{"formula": "CsCl-type LaTl", "case": "r2SCAN structure", "xc": "r²SCAN + Boltzmann transport with a constant mean free path", "remark": "this method missed its lab check; the mean Hall coefficient's sign depends on the scattering that is assumed; the bands' parts of the mean Hall coefficient nearly cancel, so unequal scattering could change even its sign", "ordinary Hall coefficient for ωcτ ≪ 1 at 295 K (RH < 0 for electrons) [×10⁻¹⁰ m³/C]": 0.501}
{"formula": "HgCd2", "sg": "No. 139", "case": "r2SCAN structure", "xc": "HSE06 + Boltzmann transport with a constant relaxation time", "remark": "the same calculation in r2SCAN missed its lab check on Hall coefficients for a constant mean free path; the mean Hall coefficient's sign depends on the scattering that is assumed", "ordinary RH (B ∥ a, B → 0, 295 K) [×10⁻¹⁰ m³/C]": -0.157, "low-field ordinary RH (295 K, H ∥ c) [×10⁻¹⁰ m³/C]": -0.684, "direction-averaged initial slope dρ_H/dB of the ordinary Hall resistivity at 295 K (negative if electron-like) [×10⁻¹⁰ m³/C]": -0.333}
{"formula": "Nb2CP", "sg": "No. 194", "case": "r2SCAN structure", "xc": "r²SCAN + Boltzmann transport with a constant relaxation time", "remark": "this method missed its lab check on Hall coefficients for a constant mean free path", "ordinary RH (B ∥ a, B → 0, 295 K) [×10⁻¹⁰ m³/C]": -3.03, "low-field ordinary RH (295 K, H ∥ c) [×10⁻¹⁰ m³/C]": -1.64, "direction-averaged initial slope dρ_H/dB of the ordinary Hall resistivity at 295 K (negative if electron-like) [×10⁻¹⁰ m³/C]": -2.57}
{"formula": "YGa2", "sg": "P6/mmm", "case": "r2SCAN structure", "xc": "r²SCAN + spin-orbit coupling + Boltzmann transport with a constant relaxation time", "remark": "the same calculation in r2SCAN missed its lab check on Hall coefficients for a constant mean free path; the lattice has imaginary phonons at 295 K in one or more functionals", "ordinary RH (B ∥ a, B → 0, 295 K) [×10⁻¹⁰ m³/C]": 1.85, "low-field ordinary RH (295 K, H ∥ c) [×10⁻¹⁰ m³/C]": 3.36, "direction-averaged initial slope dρ_H/dB of the ordinary Hall resistivity at 295 K (negative if electron-like) [×10⁻¹⁰ m³/C]": 2.35}
{"formula": "Li2Sr3", "sg": "P42/mnm", "case": "r2SCAN structure", "xc": "r²SCAN + spin-orbit coupling + Boltzmann transport with a constant relaxation time", "remark": "the same calculation in r2SCAN missed its lab check on Hall coefficients for a constant mean free path; the structure isn't fully relaxed; the mean Hall coefficient's sign depends on the scattering that is assumed", "ordinary RH (B ∥ a, B → 0, 295 K) [×10⁻¹⁰ m³/C]": 4.47, "low-field ordinary RH (295 K, H ∥ c) [×10⁻¹⁰ m³/C]": -11.6, "direction-averaged initial slope dρ_H/dB of the ordinary Hall resistivity at 295 K (negative if electron-like) [×10⁻¹⁰ m³/C]": -0.870}
{"formula": "CsCl-type LuCd", "sg": "Pm-3m", "case": "r2SCAN structure", "xc": "HSE06 + Boltzmann transport with a constant relaxation time", "remark": "the same calculation in r2SCAN missed its lab check on Hall coefficients for a constant mean free path; the mean Hall coefficient's sign depends on the scattering that is assumed", "ordinary Hall coefficient for ωcτ ≪ 1 at 295 K (RH < 0 for electrons) [×10⁻¹⁰ m³/C]": 0.652}
{"formula": "K3Au5Pb", "sg": "No. 74", "case": "r2SCAN structure, axes a < c < b", "xc": "r²SCAN + Boltzmann transport with a constant relaxation time", "remark": "this method missed its lab check on Hall coefficients for a constant mean free path; a component's sign depends on the scattering that is assumed; so anisotropic that a polycrystal's value can lie far from the mean", "ordinary RH (B ∥ a, B → 0, 295 K) [×10⁻¹⁰ m³/C]": -49.2, "weak-field ordinary Hall coefficient at 295 K with the magnetic field along the b axis [×10⁻¹⁰ m³/C]": 5.08, "low-field ordinary RH (295 K, H ∥ c) [×10⁻¹⁰ m³/C]": -16.9, "direction-averaged initial slope dρ_H/dB of the ordinary Hall resistivity at 295 K (negative if electron-like) [×10⁻¹⁰ m³/C]": -20.4}
{"formula": "Mo3NiB3", "sg": "No. 63", "case": "r2SCAN structure, axes a < b < c", "xc": "HSE06 + Boltzmann transport with a constant relaxation time", "remark": "the same calculation in r2SCAN missed its lab check on Hall coefficients for a constant mean free path", "ordinary RH (B ∥ a, B → 0, 295 K) [×10⁻¹⁰ m³/C]": -3.54, "weak-field ordinary Hall coefficient at 295 K with the magnetic field along the b axis [×10⁻¹⁰ m³/C]": -2.12, "low-field ordinary RH (295 K, H ∥ c) [×10⁻¹⁰ m³/C]": -4.53, "direction-averaged initial slope dρ_H/dB of the ordinary Hall resistivity at 295 K (negative if electron-like) [×10⁻¹⁰ m³/C]": -3.40}
{"formula": "Zr5Sn3N", "sg": "No. 193", "case": "r2SCAN structure", "xc": "HSE06 + Boltzmann transport with a constant relaxation time", "remark": "the same calculation in r2SCAN missed its lab check on Hall coefficients for a constant mean free path", "ordinary RH (B ∥ a, B → 0, 295 K) [×10⁻¹⁰ m³/C]": 0.536, "low-field ordinary RH (295 K, H ∥ c) [×10⁻¹⁰ m³/C]": 8.79, "direction-averaged initial slope dρ_H/dB of the ordinary Hall resistivity at 295 K (negative if electron-like) [×10⁻¹⁰ m³/C]": 3.29}
{"formula": "La2C2Cl", "sg": "C2/c", "case": "r2SCAN structure, axes b < c < a", "xc": "LAK + Boltzmann transport with a constant relaxation time", "remark": "the same calculation in r2SCAN missed its lab check on Hall coefficients for a constant mean free path; the mean Hall coefficient's sign depends on the scattering that is assumed; so anisotropic that a polycrystal's value can lie far from the mean; numerically unsure, as it hardly conducts in one direction", "direction-averaged initial slope dρ_H/dB of the ordinary Hall resistivity at 295 K (negative if electron-like) [×10⁻¹⁰ m³/C]": -7.60}
{"formula": "Rh3Te2", "sg": "No. 63", "case": "r2SCAN structure, axes a < c < b", "xc": "HSE06 + Boltzmann transport with a constant mean free path", "remark": "the same calculation in r2SCAN missed its lab check; the mean Hall coefficient's sign depends on the scattering that is assumed; so anisotropic that a polycrystal's value can lie far from the mean", "ordinary RH (B ∥ a, B → 0, 295 K) [×10⁻¹⁰ m³/C]": -4.85, "weak-field ordinary Hall coefficient at 295 K with the magnetic field along the b axis [×10⁻¹⁰ m³/C]": 1.24, "low-field ordinary RH (295 K, H ∥ c) [×10⁻¹⁰ m³/C]": 0.900, "direction-averaged initial slope dρ_H/dB of the ordinary Hall resistivity at 295 K (negative if electron-like) [×10⁻¹⁰ m³/C]": -0.902}
{"formula": "TiOsP", "sg": "No. 189", "case": "r2SCAN structure", "xc": "r²SCAN + spin-orbit coupling + Boltzmann transport with a constant mean free path", "remark": "the same calculation in r2SCAN missed its lab check; a component's sign depends on the scattering that is assumed; so anisotropic that a polycrystal's value can lie far from the mean", "ordinary RH (B ∥ a, B → 0, 295 K) [×10⁻¹⁰ m³/C]": -0.409, "low-field ordinary RH (295 K, H ∥ c) [×10⁻¹⁰ m³/C]": 8.35, "direction-averaged initial slope dρ_H/dB of the ordinary Hall resistivity at 295 K (negative if electron-like) [×10⁻¹⁰ m³/C]": 2.51}
{"formula": "LuOsB2", "sg": "No. 62", "case": "r2SCAN structure, axes b < a < c", "xc": "HSE06 + Boltzmann transport with a constant relaxation time", "remark": "the same calculation in r2SCAN missed its lab check on Hall coefficients for a constant mean free path; a component's sign depends on the scattering that is assumed", "ordinary RH (B ∥ a, B → 0, 295 K) [×10⁻¹⁰ m³/C]": -38.2, "weak-field ordinary Hall coefficient at 295 K with the magnetic field along the b axis [×10⁻¹⁰ m³/C]": 8.17, "low-field ordinary RH (295 K, H ∥ c) [×10⁻¹⁰ m³/C]": 11.5, "direction-averaged initial slope dρ_H/dB of the ordinary Hall resistivity at 295 K (negative if electron-like) [×10⁻¹⁰ m³/C]": -6.16}
{"formula": "full-Heusler Ni2HfSn", "sg": "No. 225", "case": "r2SCAN structure", "xc": "HSE06 + Boltzmann transport with a constant relaxation time", "remark": "the same calculation in r2SCAN missed its lab check on Hall coefficients for a constant mean free path", "ordinary Hall coefficient for ωcτ ≪ 1 at 295 K (RH < 0 for electrons) [×10⁻¹⁰ m³/C]": 2.56}
{"formula": "Heusler Au2ScAl", "case": "r2SCAN structure", "xc": "LAK + Boltzmann transport with a constant relaxation time", "remark": "the same calculation in r2SCAN missed its lab check on Hall coefficients for a constant mean free path", "ordinary Hall coefficient for ωcτ ≪ 1 at 295 K (RH < 0 for electrons) [×10⁻¹⁰ m³/C]": -0.078}
{"formula": "CsCl-type LuRh", "xc": "PBEsol + Boltzmann transport with electron-phonon scattering", "remark": "the same calculation in r2SCAN missed its lab check on Hall coefficients for a constant mean free path; may not be converged", "ordinary Hall coefficient for ωcτ ≪ 1 at 295 K (RH < 0 for electrons) [×10⁻¹⁰ m³/C]": 1.07, "phonon-limited Hall mobility μH at 295 K [cm²/(V s)]": 28}
{"formula": "HfNiAl", "sg": "No. 189", "case": "r2SCAN structure", "xc": "PBEsol + Boltzmann transport with a constant relaxation time", "remark": "the same calculation in r2SCAN missed its lab check on Hall coefficients for a constant mean free path; so anisotropic that a polycrystal's value can lie far from the mean", "ordinary RH (B ∥ a, B → 0, 295 K) [×10⁻¹⁰ m³/C]": -0.314, "low-field ordinary RH (295 K, H ∥ c) [×10⁻¹⁰ m³/C]": 57.3, "direction-averaged initial slope dρ_H/dB of the ordinary Hall resistivity at 295 K (negative if electron-like) [×10⁻¹⁰ m³/C]": 18.9}
{"formula": "YRuSi", "sg": "Pnma", "case": "r2SCAN structure, axes b < a < c", "xc": "r²SCAN + Boltzmann transport with a constant relaxation time", "remark": "this method missed its lab check on Hall coefficients for a constant mean free path; so anisotropic that a polycrystal's value can lie far from the mean", "ordinary RH (B ∥ a, B → 0, 295 K) [×10⁻¹⁰ m³/C]": 1.05, "weak-field ordinary Hall coefficient at 295 K with the magnetic field along the b axis [×10⁻¹⁰ m³/C]": 8.30, "low-field ordinary RH (295 K, H ∥ c) [×10⁻¹⁰ m³/C]": 3.90, "direction-averaged initial slope dρ_H/dB of the ordinary Hall resistivity at 295 K (negative if electron-like) [×10⁻¹⁰ m³/C]": 4.42}
{"formula": "TiRuSi", "sg": "No. 62", "case": "r2SCAN structure, axes b < a < c", "xc": "LAK + Boltzmann transport with a constant mean free path", "remark": "the same calculation in r2SCAN missed its lab check; the mean Hall coefficient's sign depends on the scattering that is assumed", "ordinary RH (B ∥ a, B → 0, 295 K) [×10⁻¹⁰ m³/C]": 12.1, "weak-field ordinary Hall coefficient at 295 K with the magnetic field along the b axis [×10⁻¹⁰ m³/C]": -20.4, "low-field ordinary RH (295 K, H ∥ c) [×10⁻¹⁰ m³/C]": -25.8, "direction-averaged initial slope dρ_H/dB of the ordinary Hall resistivity at 295 K (negative if electron-like) [×10⁻¹⁰ m³/C]": -11.4}
{"formula": "Li2PtGa", "sg": "No. 216", "xc": "RPBE + Boltzmann transport with electron-phonon scattering", "remark": "the same calculation in r2SCAN missed its lab check on Hall coefficients for a constant mean free path", "ordinary Hall coefficient for ωcτ ≪ 1 at 295 K (RH < 0 for electrons) [×10⁻¹⁰ m³/C]": 0.798, "phonon-limited Hall mobility μH at 295 K [cm²/(V s)]": 8.2}
{"formula": "Rb2Au3Tl", "sg": "No. 51", "case": "r2SCAN structure, axes a < b < c", "xc": "r²SCAN + spin-orbit coupling + Boltzmann transport with a constant mean free path", "remark": "the same calculation in r2SCAN missed its lab check; the mean Hall coefficient's sign depends on the scattering that is assumed; so anisotropic that a polycrystal's value can lie far from the mean", "ordinary RH (B ∥ a, B → 0, 295 K) [×10⁻¹⁰ m³/C]": -120, "weak-field ordinary Hall coefficient at 295 K with the magnetic field along the b axis [×10⁻¹⁰ m³/C]": 94.8, "low-field ordinary RH (295 K, H ∥ c) [×10⁻¹⁰ m³/C]": 28.9, "direction-averaged initial slope dρ_H/dB of the ordinary Hall resistivity at 295 K (negative if electron-like) [×10⁻¹⁰ m³/C]": 1.15}
{"formula": "CsCl-type MgTl", "case": "r2SCAN structure", "xc": "PBEsol + Boltzmann transport with a constant relaxation time", "remark": "the same calculation in r2SCAN missed its lab check on Hall coefficients for a constant mean free path", "ordinary Hall coefficient for ωcτ ≪ 1 at 295 K (RH < 0 for electrons) [×10⁻¹⁰ m³/C]": -0.477}
{"formula": "orthorhombic WP", "case": "r2SCAN structure, axes b < a < c", "xc": "LAK + Boltzmann transport with a constant mean free path", "remark": "the same calculation in r2SCAN missed its lab check; so anisotropic that a polycrystal's value can lie far from the mean", "ordinary RH (B ∥ a, B → 0, 295 K) [×10⁻¹⁰ m³/C]": -3.33, "weak-field ordinary Hall coefficient at 295 K with the magnetic field along the b axis [×10⁻¹⁰ m³/C]": -6.40, "low-field ordinary RH (295 K, H ∥ c) [×10⁻¹⁰ m³/C]": 3.56, "direction-averaged initial slope dρ_H/dB of the ordinary Hall resistivity at 295 K (negative if electron-like) [×10⁻¹⁰ m³/C]": -2.06}
{"formula": "Os4Al13", "sg": "No. 12", "case": "r2SCAN structure, axes b < c < a", "xc": "r²SCAN + Boltzmann transport with a constant relaxation time", "remark": "this method missed its lab check on Hall coefficients for a constant mean free path; so anisotropic that a polycrystal's value can lie far from the mean", "direction-averaged initial slope dρ_H/dB of the ordinary Hall resistivity at 295 K (negative if electron-like) [×10⁻¹⁰ m³/C]": 8.42}